Within rev-vdW-DF2//r2SCAN+rVV10, the reaction O-H* + ZrCl4 → O-ZrCl3* + HCl at a full inhibitor layer of butanethiol (bound by BuSH + OH* → C4H9S* + H2O; 3.3 per nm²), less one molecule per cell, on a-HfO₂ (6.7 OH/nm²) (1.19 nm² cell) (remark: not checked against measurements; an unconfirmed saddle; one patch of a glass that a learned potential made) is found to have an apparent activation energy relative to the separated reactants of -0.59 eV, a transition-state energy relative to the adsorbed state of 0.90 eV and an E_TS(inhibited) − E_TS(uninhibited), each at its best site of 0.72 eV.

Within transition-state theory on r2SCAN+rVV10, the reaction WCl4* + H2 → WHCl3* + HCl on amorphous SiO2 with 4.1 OH per nm², carrying the product of O-H* + WCl5 → O-WCl4* + HCl (1.45 nm² cell, gas at 10 Pa) (remark: not checked against measurements; one patch of a glass that a learned potential made; the precursor's own reaction is doubtful; the saddle may be that of another motion; the slab has a lower form) is found to have a log10 of the net rate per site in s⁻¹ at 150 °C, ignoring competing reactions of -9.4, a log10 of the net rate per site in s⁻¹ at 250 °C, ignoring competing reactions of -6.6, a log10 of the net rate per site in s⁻¹ at 350 °C, ignoring competing reactions of -4.7 and a log10 of the net rate per site in s⁻¹ at 450 °C, ignoring competing reactions of -3.4.

Within transition-state theory on r2SCAN+rVV10, the reaction Mo(MeCp)(CO)2(NO) → O* + C8H7MoNO2* (Mo(MeCp)(CO)2(NO) = dicarbonyl(methylcyclopentadienyl)(nitrosyl)molybdenum) at a full inhibitor layer of aniline (bound by aniline → C6H6N* + ½ H2; 4.5 per nm²), less one molecule per cell, on bare TiN(100) (1.78 nm² cell, gas at 10 Pa) (remark: not checked against measurements; from a constrained structure, not a true saddle; the top may be a constrained point on the way into the layer; with estimated vibrations) is found to have a log10 of the reactive sticking probability at 250 °C of -5.6.